Simulation summary

* Cu3P (P-3m1): DFT-r2SCAN real part of the relative permittivity at 633 nm 2.2, imaginary part of the dielectric constant at a wavelength of 633 nm 26